HSE06 on r²SCAN+rVV10 geometries run on C-alloyed polar Pca2₁ HfO2 with C on 3.12% of cation sites, unstressed, one Hf31CO64 SQS, uniform polarization inversion, polar → tetragonal → reversed polar (remark: not checked against measurements; the tetragonal structure is distorted) finished: switching barrier Eb = 99.0 meV per formula unit
scalar-relativistic r²SCAN run on free pair of neutral rhenium and platinum atoms, lowest electronic state located, positive if the negative end points away from Pt finished: electric dipole moment at an internuclear distance of 1 Å = -1.40 D, electric dipole moment at an internuclear distance of 1.1 Å = -1.42 D, electric dipole moment at an internuclear distance of 1.2 Å = -0.74 D, electric dipole moment at an internuclear distance of 1.3 Å = -0.91 D, electric dipole moment at an internuclear distance of 1.4 Å = 1.30 D, electric dipole moment at an internuclear distance of 1.5 Å = 1.03 D
r2SCAN run on amorphous InGaZnO4 of low density (4.75 g/cm³), O atom (bonded to 2 In and 1 Ga; 3.40 Å from the defect) at an O vacancy (charge +2; the missing O was bonded to 3 In and 1 Ga; nearest metals In at 2.0 Å, Ga at 2.2 Å, In at 2.4 Å, In at 2.8 Å and Zn at 3.5 Å) (remark: not checked against measurements; a learned potential made the glass; without the cell's charged background, about 0.2 eV higher per unit of positive charge; with the core hole its sign may differ) finished: initial-state ΔBE(O 1s) vs. the O mean in the defect-free film = -0.22 eV, initial-state O 1s core-level shift (CLS) from the same atom's binding energy in the pristine structure = 0.10 eV
ωB97M-V/SMD//B3LYP-D4 run on intermediate in the aqueous cleavage of the Si-Ge bond of SiF3-GeH3 (a cluster model of SiGe) by water, 3 further explicit waters, in pure water, associative path; at this point: adduct finished: Si(central)–Ge(leaving) Wiberg index = 0.87, q_IAO(central Si) = 1.69 e, IAO charge q(Ge) of the leaving atom = 0.11 e, Wiberg bond order (WBO) of the new silicon–oxygen bond = 0.66
B3LYP-D4/C-PCM run on the third intermediate in the aqueous cleavage of the Si-O bond of SiF3-OSi(OH)3 (a cluster model of SiO2) by H3PO4, 3 further explicit waters, etchant at 1 mol/L, associative path; at this point: adduct finished: Si–O_LG distance (LG: leaving group) = 1.888 angstrom
r²SCAN-D4//ωB97X-D3(BJ) run on W–PH3 bond cleavage in gas-phase W(PH3) (remark: not checked against measurements; includes a large, rough spin-orbit shift; a ground state's spin is unsure; the neutral has a lower form) finished: 0 K bond dissociation energy = 0.56 eV
ωB97M-V/SMD//B3LYP-D4 with no outer waters run on complexation equilibrium Au(H2O)2⁺ + CH4N2S = Au(CH4N2S)(H2O)⁺ + H2O in aqueous medium, ligand, in any protonation state: thiourea (remark: this method missed its lab check; the method's mean absolute error on like measurements is 8.1 log units) finished: log stability constant (log₁₀ K) at 25 °C = 17.8, standard free energy of reaction (ΔG°_r, 25 °C) = -101.5 kJ/mol
r²SCAN+rVV10 run on Si(100)-(2×1), with one H on each dimer atom, reaction Si-H* + HfI4 → Si-I* + HfHI3, 1.18 nm² cell (remark: not checked against measurements) finished: E(adsorbed products) − E(separated reactants) = 0.13 eV, ΔE_rxn (separated reactants → separated products) = 1.02 eV, byproduct desorption energy, E_des = 0.89 eV
r²SCAN on r²SCAN+rVV10 geometries run on clean RuAl(110), surface Al atom (bonded to 6 Ru and 4 Al, and to O of the adsorbate; 0.2 Å below the adsorbate-free surface's top heavy atom) beside intact adsorbed WOCl4, 1.00 nm⁻² coverage (remark: at best metastable, as a reacted form is lower) finished: ground-state Bader charge of Al = 2.05 e, atoms-in-molecules (AIM) charge on Al with the core vacancy present and its charge counted = 0.75 e
r²SCAN ΔSCF on r²SCAN+rVV10 geometries run on hydroxylated monoclinic HfO2(-111), with 2.3 terminal OH and 2.3 bridging OH per nm², C atom (bonded to 3 H and N; one of 10 alike) of intact adsorbed Ta(NMe2)5, coverage 0.76 per nm² (remark: its lab check passed, but had no case like this; at best metastable, as a reacted form is lower) finished: C 1s XPS peak position on a binding-energy scale zeroed at the adsorbate-free surface's vacuum level and calibrated with one measured line = 290.27 eV
HSE06 at r²SCAN's lattice run on 4H-SiC (space group P63mc), interstitial F, 4H polytype, charge +1, Cs symmetry, atom: the defect's F, with 1 C and 1 Si as neighbours finished: largest wavenumber from the one-atom partial Hessian (rest of the lattice frozen) = 775 1/cm
r²SCAN + Boltzmann transport with a constant mean free path run on La2Al3Ge4 (space group Cmce), r²SCAN geometry, a < c < b setting (remark: not checked against measurements) finished: [ρ(B) − ρ(0)]/ρ(0) (orbital, B ⊥ J, mean of three axes, Bλ = 100 T nm) = 2.8 %, [ρ(B) − ρ(0)]/ρ(0) (orbital, B ⊥ J, mean of three axes, Bλ = 1000 T nm) = 58 %, orbital magnetoresistance with field parallel to current (average of three axes, B times mean free path = 100 T nm) = 1.3 %, orbital magnetoresistance with field parallel to current (average of three axes, B times mean free path = 1000 T nm) = 21 %